Simulation summary

According to hybrid DFT (HSE06), a Br_Se center in La3Se4 (I-43d) (1 of 16 replaced) has a density of states within about 0.4 eV of the Fermi level of 0.515 states/eV per atom.
According to vdW-DF2, a Co_Sn center in A15 niobium-tin (Pm-3n) (1 of 8 replaced) has a density of states within about 0.4 eV of the Fermi level of 1.235 states/eV per atom.
According to hybrid DFT (HSE06), Au7AgIn2Sn2 (C2/m) has a density of states within about 0.4 eV of the Fermi level of 0.312 states/eV per atom.
At the r²SCAN+SOC level, Ti6GeSi2 (P31m) shows a density of states within about 0.4 eV of the Fermi level of 0.636 states/eV per atom.
At the DFT (PBEsol) level, a V_Nb^× center (site 2 of 5) in Nb12Al3Sn (Pmmm) (simulation box of 32 atoms) shows a density of states within about 0.4 eV of the Fermi level of 1.109 states/eV per atom.
At the HSE12s level, a Ni_Pt center in a sheet of PtPdTe3S (1 of 4 replaced) shows a density of states within about 0.4 eV of the Fermi level of 0.333 states/eV per atom.
At the DFT (r2SCAN) level, VNi4Al (C2/m) shows a density of states within about 0.4 eV of the Fermi level of 0.799 states/eV per atom, a shear modulus (Hill average) of 80.52 GPa, a Young's modulus (Hill average) of 214.2 GPa, a Poisson's ratio (Hill average) of 0.330, a longitudinal speed of sound in a polycrystal of 6.408 km/s and a transverse speed of sound in a polycrystal of 3.229 km/s.
At the DFT (PBEsol) level, a Hg_Ga center (site 1 of 3) in Sr2NiZn3Ga4 (C222) (1 of 12 replaced) shows a density of states within about 0.4 eV of the Fermi level of 0.480 states/eV per atom.
At the MVS level, Ta7Rh6 (R-3m) shows a density of states within about 0.4 eV of the Fermi level of 0.803 states/eV per atom.
At the N12 level, a neutral Cu vacancy in PdAu3Cu2In3 (P-62m) (27-atom cell) shows a density of states within about 0.4 eV of the Fermi level of 0.365 states/eV per atom.
According to r²SCAN+SOC, a Ge_In center (next to 4 N) in In4N3As (Cm) (1 of 16 replaced) has a density of states within about 0.4 eV of the Fermi level of 0.082 states/eV per atom.
According to DFT (r2SCAN), B8 aluminum phosphide has a density of states within about 0.4 eV of the Fermi level of 0.152 states/eV per atom.